{"compound": "cubic Ir3V", "space_group": "Pm-3m, no. 221", "system": "at 3 GPa", "method": "HSE12+SOC", "minimum optical phonon frequency ω_min at the Γ point (imaginary modes negative) [cm-1]": 126.8}
{"compound": "cubic AlCu2Ti", "space_group": "Fm-3m, no. 225", "system": "-1.5% uniaxial strain along [110]", "method": "DFT-r2SCAN", "minimum optical phonon frequency ω_min at the Γ point (imaginary modes negative) [cm-1]": 142.5}
{"compound": "rhombohedral B2Ga2Al3P7", "space_group": "R3m, no. 160", "method": "GFN1-xTB (tight binding)", "minimum optical phonon frequency ω_min at the Γ point (imaginary modes negative) [cm-1]": 46.96}
{"compound": "27R-SiC", "space_group": "R3m, no. 160", "system": "-3% uniaxial strain along [1-100]", "method": "MACE-MPA-0 (machine-learned potential)", "minimum optical phonon frequency ω_min at the Γ point (imaginary modes negative) [cm-1]": 91.27}
{"compound": "tetragonal CuAg2Mg", "space_group": "I4/mmm, no. 139", "system": "-2.4% biaxial strain in the (110) plane", "method": "PET-OMAD-S (machine-learned potential)", "minimum optical phonon frequency ω_min at the Γ point (imaginary modes negative) [cm-1]": 96.20}
{"compound": "Ag2Ga3", "space_group": "P-3m1", "method": "DFT-HSE06", "minimum optical phonon frequency ω_min at the Γ point (imaginary modes negative) [cm-1]": 47.11}
{"compound": "CH5NO2", "space_group": "Pc", "system": "at 1 GPa", "method": "PET-MAD-S 1.6+D3(BJ) (machine-learned potential)", "minimum optical phonon frequency ω_min at the Γ point (imaginary modes negative) [cm-1]": 52.68}
{"compound": "KNbO3", "space_group": "P4mm", "system": "-4.5% uniaxial strain along [001]", "method": "PET-MAD-S 1.6 (machine-learned potential)", "minimum optical phonon frequency ω_min at the Γ point (imaginary modes negative) [cm-1]": -220.7}
{"compound": "hexagonal LiO", "space_group": "P6_3/mmc, no. 194", "system": "+2% biaxial strain in the (11-20) plane", "method": "DFT-r2SCAN", "minimum optical phonon frequency ω_min at the Γ point (imaginary modes negative) [cm-1]": 116.1, "mean electronic dielectric constant ε∞": 2.846, "long-wavelength index of refraction (isotropic average)": 1.687}
{"compound": "hexagonal diamond Si", "system": "+2% biaxial strain in the (11-20) plane, other dimensions held", "method": "DFT (LDA)", "minimum optical phonon frequency ω_min at the Γ point (imaginary modes negative) [cm-1]": 103.8}
{"compound": "rhombohedral SnCd4Se3Te2", "space_group": "R3m, no. 160", "system": "on the lattice of Pb4SnSe3Te2", "method": "DFT-r2SCAN", "remark": "doubtful: a control may not isolate what it is meant to, or may not be quite as described", "minimum optical phonon frequency ω_min at the Γ point (imaginary modes negative) [cm-1]": -30.21}
{"compound": "trigonal Al2Pt2Ir", "space_group": "P-3m1, no. 164", "system": "at 10 GPa", "method": "DFT-HSE06", "minimum optical phonon frequency ω_min at the Γ point (imaginary modes negative) [cm-1]": 137.7}
{"compound": "orthorhombic Pd2Re", "space_group": "Cmcm, no. 63", "system": "on the lattice of ReNi2", "method": "CHGNet 0.3.0 (machine-learned potential)", "minimum optical phonon frequency ω_min at the Γ point (imaginary modes negative) [cm-1]": 130.1}
{"compound": "A15 Cr3Si", "method": "DFT-PBEsol", "minimum optical phonon frequency ω_min at the Γ point (imaginary modes negative) [cm-1]": 218.2}
{"compound": "orthorhombic AgLiAu6", "space_group": "Cmmm, no. 65", "system": "+1.5% uniaxial strain along [010]", "method": "MACE-MPA-0 (machine-learned potential)", "minimum optical phonon frequency ω_min at the Γ point (imaginary modes negative) [cm-1]": 45.45}
{"compound": "cubic BiRhHf", "space_group": "F-43m, no. 216", "method": "DFT (LDA)", "minimum optical phonon frequency ω_min at the Γ point (imaginary modes negative) [cm-1]": 140.5}
{"compound": "chalcopyrite CuGaSe2", "space_group": "I-42d", "method": "DFT-PBEsol", "minimum optical phonon frequency ω_min at the Γ point (imaginary modes negative) [cm-1]": 63.22}
{"compound": "monoclinic Fe3Co2", "space_group": "C2/m, no. 12", "system": "-2.4% biaxial strain in the (001) plane", "method": "DFT-r2SCAN", "minimum optical phonon frequency ω_min at the Γ point (imaginary modes negative) [cm-1]": 181.0}
{"compound": "alpha-cristobalite SiO2", "space_group": "P4_12_12, no. 92", "system": "+2% uniaxial strain along [001]", "method": "DFT-r2SCAN", "minimum optical phonon frequency ω_min at the Γ point (imaginary modes negative) [cm-1]": 35.84}
{"compound": "tetragonal SnSrSSe", "space_group": "P4/mmm, no. 123", "system": "on the lattice of SrPbSSe", "method": "PET-OMat-S (machine-learned potential)", "minimum optical phonon frequency ω_min at the Γ point (imaginary modes negative) [cm-1]": -121.1}
{"compound": "tetragonal InTlCuAgS4", "space_group": "I-4, no. 82", "method": "DFT-PBEsol", "minimum optical phonon frequency ω_min at the Γ point (imaginary modes negative) [cm-1]": 44.59}
{"compound": "rhombohedral Ni4CaO8", "space_group": "R-3m, no. 166", "system": "+1% biaxial strain in the (0001) plane", "method": "DFT-PBEsol", "minimum optical phonon frequency ω_min at the Γ point (imaginary modes negative) [cm-1]": 138.9}
{"compound": "SnMoSe4", "space_group": "Cm", "method": "r2SCAN+rVV10", "minimum optical phonon frequency ω_min at the Γ point (imaginary modes negative) [cm-1]": 49.46}
{"compound": "tetragonal Au2AgCaBa", "space_group": "I-4m2, no. 119", "method": "DFT-PBEsol", "minimum optical phonon frequency ω_min at the Γ point (imaginary modes negative) [cm-1]": 50.96, "ab-plane electron-phonon resistivity at 300 K [uOhm cm]": 22.98, "c-axis ρe-ph at 300 K [uOhm cm]": 12.92, "electron-phonon coupling parameter": 0.261, "electron mean free path at 300 K [nm]": 11.82}